Crystal & Symmetry & Case & Functional & Surface energy [J/m2] \\
\hline
(110) Zn₄PS₂Br surface & I-42m & - & r2SCAN meta-GGA & 0.49 \\
NbPd3 & Pmmn & (001) surface & r2SCAN meta-GGA & 1.78 \\
KSr2NF2 & P-3m1 & (01-13) surface & r2SCAN meta-GGA & 0.50 \\
(001) Sc₃HfB₆ surface & Amm2 & - & r2SCAN meta-GGA & 1.36 \\